Computed values

r²SCAN gives Mn6SiB (Pmc2_1) a volume per atom of 12.4 Å3/atom.

r2SCAN+U predicts that MgTi3O4 (R-3) has a magnetic moment per atom of 0.00 μB/atom.